Simulation summary

SCAN gives ordered GeS0.25Se0.25Te0.5 (R3m, no. 160) (R3m order with 30% unlike pairs) (remark: doubtful: it includes the strain energy of another functional's geometry) a formation energy of -0.10 eV/atom.